Crystal	System	Functional	Workfunction [eV]
PdNb2S6	two-dimensional crystal	GGA-PBEsol	5.7
HfTaS2Se2	two-dimensional crystal	r²SCAN+SOC	5.0